tetragonal TaAs (tantalum monoarsenide) (#109), +1% uniaxial strain parallel to [100]; DFT (PBEsol); strain energy E_s 0.950 meV per atom; longitudinal stress in uniaxial tension (+) or compression (−) 1.744 GPa
monoclinic In5BAs6 (#6), biaxial ε_∥ = +2%, (001) plane; DFT (r2SCAN); strain energy E_s 7.628 meV per atom; mean biaxial stress (tension positive) 2.342 GPa
rhombohedral graphite (carbon), +2% uniaxial deformation along [0001], cell otherwise fixed; rev-vdW-DF2; strain energy E_s 0.320 meV per atom; longitudinal stress in uniaxial tension (+) or compression (−) 0.711 GPa
Pb5SnSe6 (P-3m1), +3% biaxial strain in the (11-20) plane; GFN1-xTB (tight binding); strain energy E_s 23.36 meV per atom; mean biaxial stress (tension positive) 4.721 GPa
cubic ordered Ba0.5Sr0.5Zr0.5Ti0.5O3 (#216), +3% uniaxial strain parallel to [001]; rigid-ion Morse (force field); strain energy E_s 6.773 meV per atom; longitudinal stress in uniaxial tension (+) or compression (−) 5.129 GPa
tetragonal MoCo4Al5 (#123), biaxial ε_∥ = -2.4%, (001) plane; r2SCAN+SOC (remark: doubtful); strain energy E_s 6.264 meV per atom
HgZn3STe3 (R3m), +1.5% biaxial strain in the (0001) plane; MS-B86bl; strain energy E_s 2.582 meV per atom; mean biaxial stress (tension positive) 1.244 GPa
tetragonal ordered Ta0.1Nb0.9 (#123), biaxial ε_∥ = +2%, (001) plane; DFT (r2SCAN) (remark: doubtful); strain energy E_s 8.235 meV per atom
Nb2V3Mo (R-3m), -2% biaxial strain in the (0001) plane; DFT (PBEsol); strain energy E_s 10.89 meV per atom; mean biaxial stress (tension positive) -5.835 GPa
tetragonal Ta2Nb5 (#139), biaxial ε_∥ = -1%, (001) plane; PET-MAD-S 1.6 (machine-learned potential); strain energy E_s 1.162 meV per atom; mean biaxial stress (tension positive) -1.064 GPa
CsNaBr2 (P4/nmm), +1.5% biaxial strain in the (001) plane, other dimensions held; DFT (r2SCAN); strain energy E_s 1.961 meV per atom; mean biaxial stress (tension positive) 0.534 GPa
tetragonal ordered TiIn0.5Al0.5 (#123), biaxial ε_∥ = -1.6%, (100) plane; MACE-MPA-0 (machine-learned potential); strain energy E_s 6.382 meV per atom; mean biaxial stress (tension positive) -3.709 GPa
rhombohedral ordered In0.2Al0.8As0.8Sb0.2 (#160), biaxial ε_∥ = +0.5%, (0001) plane; GFN1-xTB (tight binding); strain energy E_s 0.321 meV per atom; mean biaxial stress (tension positive) 0.472 GPa
tetragonal Co4Pd (#139), (100) plane strained biaxially by +1.5%, remaining dimensions unchanged; PET-OMat-S (machine-learned potential); strain energy E_s 6.528 meV per atom; mean biaxial stress (tension positive) 5.764 GPa
rhombohedral NiCdF6 (#148), +2% uniaxial deformation along [0001], cell otherwise fixed; DFT (r2SCAN); strain energy E_s 0.570 meV per atom; longitudinal stress in uniaxial tension (+) or compression (−) 1.599 GPa
Cd4Zn4Se7Te (P3m1), +6.75% shear strain between [11-20] and [0001]; DFT (r2SCAN); strain energy E_s 5.655 meV per atom; τ_shear 1.004 GPa
cubic Ba2HfNbO6 (#225), (111) plane strained biaxially by +3%, remaining dimensions unchanged; PET-OMAD-S (machine-learned potential); strain energy E_s 28.58 meV per atom; mean biaxial stress (tension positive) 10.24 GPa
hexagonal YRu3AlSn (#194), biaxial ε_∥ = +2.4%, (0001) plane; MACE-MPA-0 (machine-learned potential); strain energy E_s 9.640 meV per atom; mean biaxial stress (tension positive) 3.350 GPa
orthorhombic Ag4Co (#72), +0.75% uniaxial strain parallel to [100]; PET-OMat-S (machine-learned potential); strain energy E_s 0.131 meV per atom; longitudinal stress in uniaxial tension (+) or compression (−) 0.337 GPa
rhombohedral elemental antimony (#166), shear strain of +4.5% between the [11-20] and [0001] directions; HSE06+D3(BJ); strain energy E_s 11.64 meV per atom; τ_shear 2.506 GPa
monoclinic ordered In0.625Ga0.375P0.5As0.5 (#8), biaxial ε_∥ = +1.5%, (010) plane; DFT (PBEsol); strain energy E_s 4.430 meV per atom; mean biaxial stress (tension positive) 1.908 GPa
rhombohedral divanadium trioxide, shear strain of +2.25% between the [0001] and [11-20] directions; PET-OMat-S (machine-learned potential); strain energy E_s 1.331 meV per atom; τ_shear 1.736 GPa
rhombohedral Hg4Zn3Se2Te5 (#160), shear strain of +4.5% between the [1-100] and [0001] directions; PET-OMat-S (machine-learned potential); strain energy E_s 2.969 meV per atom; τ_shear 0.664 GPa
NaCl-type potassium bromide, +3% uniaxial deformation along [111], cell otherwise fixed; DFT (PBEsol); strain energy E_s 1.984 meV per atom; longitudinal stress in uniaxial tension (+) or compression (−) 0.647 GPa